Ba2SrO3 in #164, at 2 GPa
functional: HSE06@PBE
theoretical band gap: 3.9 eV

AlB2P2Sb in #156
functional: GW (G₀W₀@LDA)
theoretical band gap: 1.1 eV

ZrCuSiAs in #129, +2% biaxial strain in the (001) plane
functional: PBE+SOC
theoretical band gap: 0.0 eV

ordered Sn0.1Si0.4Ge0.5 in #160, +1.6% uniaxial strain along [0001], other dimensions held
functional: DFT (PBE)
theoretical band gap: 0.0 eV

MgCd2Te3 in #156, +2.4% uniaxial strain along [11-20]
functional: HSE06@PBE
theoretical band gap: 1.7 eV

ordered Mg0.5Zn0.5O in #8, Cm order with 56% unlike pairs
functional: HSE06@PBE
theoretical band gap: 3.8 eV
experiment: Mg0.5Zn0.5O (alloy): band gap 4.5 eV (film, metastable solid solution)

W2Mo in #69, +3% uniaxial strain along [100], other dimensions held
functional: DFT (PBE)
theoretical band gap: 0.0 eV

CdZn3S2Se2 in #156, at 4 GPa
functional: DFT (PBE)
theoretical band gap: 0.8 eV

HfZr2TiO8 in I-42m, -2% biaxial strain in the (110) plane
functional: hybrid DFT (HSE06)
theoretical band gap: 5.1 eV

RbCdF3 (rubidium trifluorocadmate) in #221, -1.5% biaxial strain in the (110) plane
functional: HSE06@PBE
theoretical band gap: 5.1 eV

Pb2TiSnO6 in #25, -1% biaxial strain in the (001) plane
functional: DFT (PBE)
theoretical band gap: 1.8 eV

Sn3GeO8 in Immm, +1% biaxial strain in the (100) plane
functional: TPSS
theoretical band gap: 1.1 eV